Calculated properties

Compound & Symmetry & System & Theory & Remark & Result \\
\hline
Al(N(CH3)2)2(EtCp) adsorbed on Al-terminated NiAl(100) & - & - & r2SCAN+rVV10//rev-vdW-DF2 & the same calculation in rev-vdW-DF2 missed its lab check; an adsorbate's ring lies on the surface, and has nearly left its metal; some starts fell apart, so it may be short-lived & binding energy to the surface (negative if bound) -4.50 eV; ΔE$_{form}$ (ref. Al(s), CH$_{4}$(g), NH$_{3}$(g), H$_{2}$(g)) 7.21 eV \\
sapphire (Al$_{2}$O$_{3}$) & - & Hf$_{Al}$–C$_{Al}$ pair, charge +1, spin 1/2, about C3 symmetry, nucleus: Al with 6 O at 1.77 to 2.21 Å, 3.0 Å from the atom with the most spin, mean of 3 alike & r2SCAN on HSE06 geometries & this charge is never the stable one; the isotropic part lacks core polarization & isotropic hyperfine parameter a for ²⁷Al 6.76 MHz; ²⁷Al dipolar hyperfine coupling b (A$_{∥}$ = a$_{iso}$ + 2b) 1.13 MHz \\
fully passivated Ge(100)-2×1 with one SH on each dimer atom along one side of the row and one H on each along the other & - & those unreacted S-H bonds that were held in place (2 per cell) around the step S-H* + SiMe3(NMe2) → S-SiMe3* + HNMe2, 1.3 nm² supercell & finite-field PBEsol & not checked against measurements; the product may have lower forms; each bond is taken as a local mode & ΣI_IR of their stretches (after the step, E ∥ surface normal) 0.0 km/mol \\
C adatom on Al/Co-terminated CoAl(110) pre-dosed with AlCl at 6.6 nm⁻² & - & 0.91 nm² surface supercell & RPBE//rev-vdW-DF2 & the same calculation in rev-vdW-DF2 missed its lab check on clean surfaces & E$_{f}$ (vs. CH$_{4}$(g), H$_{2}$(g)) 2.25 eV; ΔΔE_ads vs. clean surface (positive = weaker binding) 0.30 eV \\
amorphous In-Ga mixed oxide with a molar In-to-Ga ratio of 2:1 & - & In atom (with a share of the trapped electrons; neighbours O at 2.12, 2.19, 2.25 and 2.57 Å; nearest metal In at 2.81 Å; 5.16 Å from the defect) at interstitial H (charge -1; as a hydroxyl; nearest metals Ga at 2.4 Å, In at 2.6 Å, Ga at 2.8 Å, In at 3.0 Å and In at 3.1 Å) & DFT (r2SCAN) & a learned potential made the glass; metals trap two of the electrons, and in HSE06 such forms are almost never as stable as charge +1 & s-electron gain inside the atomic sphere vs. the same atom with no defect 0.19 \\
Ir-on-Ir(211) thermal ALD (Ir(C5H5)(CO)2 → O$_{3}$ → H$_{2}$) & - & doses: 10 Pa for 2 s then 100 Pa for 10 s then 100 Pa for 10 s, with 5 s purges & a mean-field microkinetic model on rev-vdW-DF2 (worse than guessing on published processes) & this model missed its lab check; every site acts as a step edge in the model; the precursor already loosens a ligand as it lands; the model has no sink for the precursor's carbon, so any that stays limits growth; no growth of Ir; that may be false, as this functional puts deposition too far uphill; not yet steady; a gap in growth may be false, as a full layer can jam in the model & net Ir loading per cycle at T = 100 °C 0.051 atoms/nm² \\
Ni & Fm-3m & open step along [11-2] on the (111) surface, unreconstructed, one layer high, from the vicinal (243) surface with terraces 7.3 Å wide, mean over the Ni atoms with 9 neighbours within 2.94 Å & DFT (PBEsol) & - & atomic shift from the bulk-truncated position perpendicular to the vicinal plane (positive toward the vacuum) -0.02 Å; mean bond-length relaxation (d − d$_{bulk}$)/d$_{bulk}$ -0.7 %; occupied d-band center relative to the Fermi level -1.83 eV; atomic moment μ$_{at}$ 0.68 μB \\
amorphous-phase Ga$_{2}$O$_{3}$ & - & Ga atom (bonded to 4 O; 2.32 Å from the defect) at interstitial H (charge -1; as a hydroxyl; nearest metals Ga at 2.3 Å, Ga at 2.3 Å, Ga at 2.4 Å, Ga at 2.5 Å and Ga at 2.9 Å) & LAK on r2SCAN geometries & such values missed their lab check; a learned potential made the glass; metals trap two of the electrons; includes a lasting rearrangement of the glass & ⁷¹Ga NMR quadrupolar coupling parameter C_Q -28.1 MHz \\